Compound	Symmetry	Case	Functional	Remark	Result
Sn6Cu3Au2Co	#156	neutral Au vacancy (next to 1 Co, 1 Cu and 6 Sn), 36-atom supercell, elemental reference states	SevenNet-0 (machine-learned potential)	-	energy of formation 1.0 eV
AgRb5Sb2	#166	neutral Rb on the Ag site, 32-atom supercell, elemental reference states	MS-PBEl	doubtful: it includes the strain energy of another functional's geometry	energy of formation 1.8 eV
HfV8Mo3	P3m1	-	PET-OMat-S (machine-learned potential)	-	elastic stiffness c44 54.34 GPa; highest zone-center phonon frequency of the computed cell 383.5 1/cm; ν_VRH 0.353; longitudinal wave velocity of the polycrystalline aggregate 5.679 km s⁻¹; transverse sound velocity vt of the polycrystalline aggregate 2.704 km s⁻¹; ΘD (elastic) 368.6 K
Cu	#225	substitutional Cr, 1 of 27 replaced	DFT (r2SCAN)	-	substitution energy 0.7 eV
Pt2La3Ge4	#12	-	DFT (PBEsol)	-	formation enthalpy -1.0 eV atom⁻¹
Ni2RhIr	#119	-	DFT (PBEsol)	without LO-TO splitting	highest-frequency Γ mode without LO–TO splitting 262 1/cm
ZrSSe	#31	two-dimensional crystal, 2 layers thick	r2SCAN+D3(BJ)	-	hole effective mass (harmonic mean over directions) 0.236 m_0
GaMo4GeC2	#187	(11-20)-oriented surface, film thickness 6.2 Å	DFT (LDA)	-	N(E) within ~0.2 eV of EF 0.758 states/eV per atom
RhIrW	#11	-	DFT (PBEsol)	-	ΘD (elastic) 427.7 K
Sn2Rh	#140	Nb incorporated on the Rh sublattice, 1 of 8 replaced	DFT (r2SCAN)	-	N(E) within ~0.4 eV of EF 0.382 states/eV per atom
K3ReH6	Fm-3m	(110) surface, 9.0 Å film	hybrid DFT (HSE06)	-	net spin moment 0.1 Bohr magnetons per atom
antiperovskite SnSr3O	#221	As incorporated on the Sn sublattice, doped with 14.3% arsenic	SOGGA11	-	calculated largest spacing between adjacent energy levels near the Fermi level 0.449 eV; calculated E_gap (HOMO-LUMO) 0.000 eV
NbMo2Se6	Cm	-	HSE03	-	calculated band gap 0.0 eV
Ni3GeSe4	#121	(100)-oriented surface, film thickness 8.1 Å	PBEsol+DMFT	-	largest long-lived d-shell local moment in the paramagnetic state 0.396 μB; maximum short-time (τ = 0) d-shell moment 1.062 μB; quasiparticle mass enhancement 1.676
Hf3S4Te2	P3m1	neutral Hf vacancy (site 3 of 3), 36-atom cell	rev-vdW-DF2	doubtful: the cell, or its vacuum, may be too small for this result	N(E) within ~0.4 eV of EF 0.216 states/eV per atom
V2CaO5	#11	Ir incorporated on the Ca sublattice, 1 of 4 replaced	hybrid DFT (HSE06)	-	calculated largest spacing between adjacent energy levels near the Fermi level 1.110 eV; calculated E_gap (HOMO-LUMO) 1.110 eV; total spin moment per cell 1 μB; largest single-site spin moment (m_max) 0.706 μB
Ta2CSb2	#166	two-dimensional crystal, 1 monolayer	r2SCAN+rVV10	-	N(E) within ~0.2 eV of EF 0.414 states/eV per atom
Ga8Pt6Ge	#148	-	DFT (r2SCAN)	-	lattice constant a 7.365 Å; lattice constant c 15.82 Å; ρ 12.07 g/cc; mean nearest-neighbour (NN) spacing 2.529 Å; min. internuclear distance 2.510 Å
Bi6Ca8Sr	#148	(10-11)-oriented surface, film thickness 14.8 Å	HISS+SOC	doubtful: it includes the strain energy of another functional's geometry	surface energy per unit area 0.6 J/m^2
BiAsS3	Pnma	(001) surface, 6.5 Å film	hybrid DFT (HSE06)	-	ionisation energy 6.2 eV
NiIr2Ca2	#71	(100)-oriented surface, film thickness 10.8 Å	DFT (LDA)	doubtful	N(E) within ~0.2 eV of EF 0.822 states/eV per atom
SrSn2As2	R-3m	(11-20) surface, 4.2 Å film	DFT (PBEsol)	-	ionisation energy 3.7 eV
NbS2F2	#2	-	DFT (LDA)	doubtful	hole effective mass (harmonic mean over directions) 3.266 m_0
Pt2Sc2Ba	#139	neutral Sc on the Pt site, simulation box of 25 atoms	r2SCAN+SOC	-	N(E) within ~0.4 eV of EF 0.856 states/eV per atom